Compound, Symmetry, System, Functional, Remark, Result
SO2, P21, at a pressure of 3 GPa, CHGNet 0.3.0+D3(BJ) (machine-learned potential), -, lowest zone-center optical phonon frequency (negative if imaginary) 81.66 cm-1
Zn2In3GaO8, R-3m, -, PET-OMAD-S (machine-learned potential), -, bulk modulus B_0 153 GPa
HfTe, I41md, -, r2SCAN, -, calculated E_gap 0.0 eV
SnAu4Pd, C2/m, (010) in-plane biaxial strain of +2.25%, WC, -, calculated E_gap 0.0 eV
ScRbC2S5O, P1, -, PBEsol, doubtful, m_e* 1.28 mₑ
VB3, C2/m, -, BEEF-vdW, -, electronic DOS in a window of about ±0.2 eV centered on the Fermi energy 0.187 states/eV per atom
TiSTe, P-6m2, on the lattice of MoSTe, HISS, -, calculated E_gap 0.0 eV
ZnHgSeTe, R3m, -, r2SCAN, -, volume per atom 29 Å³/atom